First-principles data

film of TbZn(111) on copper(111) by r2SCAN+rVV10 => W_sep 2.90 J m-2, minimum interfacial distance 2.45 Å, Φ(film) − Φ(substrate) -1.12 eV